Simulation summary

With r2SCAN, we obtain for interstitial carbon (C_i) in baddeleyite-type hafnium dioxide (M_tot = 1 μ_B at q = -3, M_tot = 0 μ_B at q = -4, metastable state at q = -3) (remark: one charge is never the lowest (negative U); the same atoms are lower as another defect; the host also self-traps holes; from an extrapolated curve; such barriers missed their lab check, and real ones can be far lower) a hole capture barrier E_b (classical, CCD, initial charge state q = -4) of 1.47 eV.